First-principles data

| Crystal | Space group | Theory | Total magnetic moment per atom [μ_B/atom] | experiment |
|---|---|---|---|---|
| magnetite (triiron tetraoxide) | No. 227 | PBE+U | 0.57 | saturation moment per atom 0.6 μB (spinel, from saturation magnetisation) |